{"compound": "Zn7S2Se5", "space_group": "Cm", "system": "neutral V_Zn (site 6 of 7), calculated in a cell of 42 atoms", "method": "r2SCAN", "remark": "doubtful: the moment doesn't fit the electron count, so bands are partly filled on this k-mesh", "calculated largest energy gap near the Fermi level [eV]": 1.869, "calculated occupied-unoccupied gap [eV]": 0.000}
{"compound": "Be2SnSiAs4", "space_group": "I-4", "system": "Bi_As, doped with 5% bismuth", "method": "DSH", "calculated largest energy gap near the Fermi level [eV]": 1.221, "calculated occupied-unoccupied gap [eV]": 1.221}